Within r2SCAN + harmonic transition-state theory, Br(i) migration in TiAl3 (space group I4/mmm, tetragonal) (at rest Br takes a site of Al and pushes that atom out, in the fastest direction, within the (001) plane) (remark: not checked against measurements; one saddle of the network is mostly a move of host atoms, with an assumed prefactor; most of the impurity would be trapped at vacancies, so a measured diffusivity would be lower) is found to have a log10 of the diffusivity in m²/s (100 °C) of -22.9, a log10 of the diffusivity in m²/s (400 °C) of -16.1, a log10 of the diffusivity in m²/s (800 °C) of -12.9, an activation energy of diffusion (Arrhenius slope at 400 °C) of 1.14 eV and a log10 of the diffusion prefactor D0 in m²/s (400 °C) of -7.6.
Au substituting for Mg (Au(Mg)) in rocksalt MgO (charge 0, spin 1/2, about D4h symmetry) was studied in DD-PBE0 on HSE06 geometries, where its net spin on all the Au atoms equals 0.56 electrons, its net spin on all the Mg atoms equals 0.00 electrons and its net spin on all the O atoms equals 0.43 electrons.
the reaction AlCpCl* → Al(Cp)* + Cl* on Al/Ru-terminated RuAl(110) was studied in harmonic transition-state theory on r2SCAN+rVV10//rev-vdW-DF2 (remark: the same calculation in rev-vdW-DF2 missed its lab check on barriers; an adsorbate's ring lies on the surface, and has nearly left its metal; the slab's lower magnetic state isn't used), where its log10 of the forward rate constant in s⁻¹ (200 °C) equals 7.3, its log10 of the forward rate constant in s⁻¹ (300 °C) equals 8.1, its log10 of the forward rate constant in s⁻¹ (400 °C) equals 8.7 and its log10 of the backward rate constant in s⁻¹ (300 °C, per site at unit coverages) equals 12.5.
The band of the antisymmetric deformation of CH3 bonded to Al and Mo (the lower in wavenumber of 2 such; one mode per cell) at the reacting site after the step AlHMe2 → AlMe2* + H* on bare Mo(110) surface (1.1 nm² cell) was studied in rev-vdW-DF2 (remark: not checked against measurements; the product may have lower forms), where its infrared intensity (per cell, field normal to the surface) equals 0.1 km/mol.